* monoclinic tantalum diselenide (space group Cm, #8): HSE06+D3(BJ) density of states N(E) averaged over approximately E_F ± 0.4 eV 0.536 states/eV per atom
* cubic strontium indate (space group Fd-3m, #227): HSE06 incompressibility 131 GPa
* monoclinic ScHf2ZrN4 (space group P2/m, #10), neutral Hf vacancy (V_Hf) (site 1 of 2), periodic cell with 32 atoms: HSEsol density of states N(E) averaged over approximately E_F ± 0.4 eV 0.195 states/eV per atom
* hexagonal MnWN2 (space group P6_3/mmc, #194): HSE06 density of states N(E) averaged over approximately E_F ± 0.4 eV 0.108 states/eV per atom, spin polarization near the Fermi level 14.54 %, maximum spin magnetic moment on a single atom 4.101 Bohr magnetons
* tetragonal Sc3NiAu2 (space group P4/mmm, #123), Cu incorporated on the Au sublattice (Cu_Au), 1-in-8 replacement: vdW-DF-cx (remark: doubtful: it includes the strain energy of another functional's geometry) substitution energy E_sub 1.11 eV
* triclinic Se18S8I (space group P1, #1), pair in the close arrangement: r2SCAN+D3(BJ) shortest I···I pair distance d_min 4.475 angstrom
* tetragonal Mg4Ag5Bi (space group P4/mmm, #123), (110) surface, d_slab = 9.5 Å: HLE17 theoretical band gap 0.00 eV
* Cs4Fe2O5 (space group C2/c), Zn substituting for Fe, 1 in 8: r2SCAN (remark: not the ground state) unit-cell edge length a 7.428 angstrom, lattice parameter b 18.15 angstrom, lattice parameter c 7.719 angstrom, average of the 4 shortest interatomic distances from the doping site 2.002 angstrom, change in cell volume per atom -0.321 %
* cubic platinum(IV) sulfide (space group Fd-3m, #227), (001) surface, d_slab = 10.0 Å: HLE17 electron affinity 6.59 eV
* tetragonal V5RuGa2 (space group P-4m2, #115): rev-vdW-DF2 density of states N(E) averaged over approximately E_F ± 0.4 eV 1.034 states/eV per atom
* tetragonal NiGa5 (space group I4/mcm, #140), Pt incorporated on the Ni sublattice (Pt_Ni), 1-in-4 replacement: vdW-DF3-opt2 (remark: doubtful) density of states N(E) averaged over approximately E_F ± 0.4 eV 0.263 states/eV per atom
* In7GaP5As3 (space group P3m1), neutral P vacancy (site 2 of 5), 48-atom cell: HSE06 theoretical occupied-unoccupied gap 0.000 eV, maximum spin magnetic moment on a single atom 0.088 Bohr magnetons